DFT results

We ran MS-B86bl on selenium substituting for bromine (Se_{Br}) in AcHBrI (space group R3m) (substituted fraction x = 1/7) (remark: doubtful: it includes the strain energy of another functional's geometry) and found that its substitution energy is 2.56 eV.
We ran rVV10 on selenium substituting for sulfur (Se_{S}) (3-fold site) in Mn3LiS4F2 (space group P-3m1) (substituted fraction x = 1/12) and found that its substitution energy is 0.38 eV.
When chromium substituting for gallium (Cr_{Ga}) in cubic GaP (substituted fraction x = 1/27) is calculated with r2SCAN (remark: doubtful), the substitution energy is 1.32 eV.
When antimony substituting for yttrium (Sb_{Y}) in scheelite-type VYO4 (substituted fraction x = 1/4) is calculated with BLYP (remark: doubtful: it includes the strain energy of another functional's geometry), the substitution energy is 7.76 eV.
We ran SOGGA on oxygen substituting for fluorine (O_{F}) in WLiF6 (space group Fm-3m) (substituted fraction x = 1/24) (remark: doubtful: it includes the strain energy of another functional's geometry) and found that its substitution energy is -0.41 eV.
We ran optB88-vdW on bromine substituting for tellurium (Br_{Te}) (next to 3 Sb) in GeBi2Sb2Te7 (space group P-3m1) (substituted fraction x = 1/21) (remark: doubtful: it includes the strain energy of another functional's geometry) and found that its substitution energy is -0.40 eV.
We ran PBEsol on Co substituting for Pt (site 3 of 4) in Pt9AlSn2 (space group P4/mmm) (1 in 36) and found that its substitution energy is 0.70 eV.
When iron substituting for gallium (Fe_{Ga}) in SC16 GaAs (space group Pa-3) (substituted fraction x = 1/16) is calculated with WC (remark: doubtful: it includes the strain energy of another functional's geometry), the substitution energy is 1.69 eV.